crystal & system & method & remark & result \\
\hline
clean copper (111) surface & reaction Hf(NMe2)4 → C8H23HfN4* + H* (by C-H scission; Hf(NMe2)4 = tetrakis(dimethylamido)hafnium) at a full inhibitor layer of pyridine (bound by pyridine → C5H4N* + ½ H2; 4.7 per nm²), 1.48 nm² supercell & r²SCAN+rVV10 & the inhibitors move aside, over an unknown barrier & dTS(C–H), reacting atoms 1.92 angstrom; dTS(H–Cu), reacting atoms 1.73 angstrom; dTS(C–Cu), reacting atoms 3.40 angstrom \\
bare Ru(0001) & reaction Ru(tmm)(CO)3 → C7H5O3Ru* + H* (by C-H scission; Ru(tmm)(CO)3 = tricarbonyl(trimethylenemethane)ruthenium) at a full inhibitor layer of acetylacetone (enol) (bound by Hacac → C5H7O2* + ½ H2; 2.5 per nm²), 1.57 nm² cell & r²SCAN+rVV10 & - & dTS(C–H), reacting atoms 1.48 angstrom; dTS(H–Ru), reacting atoms 1.65 angstrom; dTS(C–Ru), reacting atoms 2.12 angstrom \\
clean tungsten (110) surface & reaction Mo(PhEt)2 → C16H19Mo* + H* (by C-H scission; Mo(PhEt)2 = bis(ethylbenzene)molybdenum) at a full inhibitor layer of bis(dimethylamino)dimethylsilane (bound by SiMe2(NMe2)2 → SiC4H12N* + C2H6N*; 1.3 per nm²), less one molecule per cell,, 1.48 nm² supercell & r²SCAN+rVV10 & - & dTS(C–H), reacting atoms 1.37 angstrom; dTS(H–W), reacting atoms 1.82 angstrom; dTS(C–W), reacting atoms 2.32 angstrom \\
bare Mo(110) & reaction Hf(NMe2)4 → C8H23HfN4* + H* (by C-H scission; Hf(NMe2)4 = tetrakis(dimethylamido)hafnium) at a full inhibitor layer of ethanol (bound by EtOH → C2H5O* + ½ H2; 5.9 per nm²), less one molecule per cell,, 1.54 nm² cell & r²SCAN+rVV10 & the reference layer relaxed to a lower form & dTS(C–H), reacting atoms 1.59 angstrom; dTS(H–Mo), reacting atoms 1.87 angstrom; dTS(C–Mo), reacting atoms 2.36 angstrom \\